First-principles data

| formula | symmetry | case | theory | remark | energy of formation [eV] |
|---|---|---|---|---|---|
| HfTi4NbN6 | No. 156 | neutral Hf antisite on the Ti site (site 1 of 4), 48-atom cell, from the pure elements | r2SCAN+SOC | doubtful: it includes the strain energy of another functional's geometry | 0.27 |
| TiAl7 | No. 12 | neutral vacancy on the Al sublattice (site 4 of 4), 32-atom cell, Al-rich | HSE06 | doubtful: it includes the strain energy of another functional's geometry | 1.70 |